| compound | symmetry | system | method | remark | ⁴⁷Ti quadrupolar coupling constant [MHz] |
|---|---|---|---|---|---|
| anatase titanium(IV) oxide | I4₁/amd | vanadium at the titanium position, charge +2, spin 1/2, about C1 symmetry, nucleus: Ti with 6 O at 1.88 to 2.23 Å, 2.23 Å from the atom with the most spin | r2SCAN on HSE06 geometries | not checked against measurements; a lower, rearranged state exists; the sign means little, as η is near 1 | 23.1 |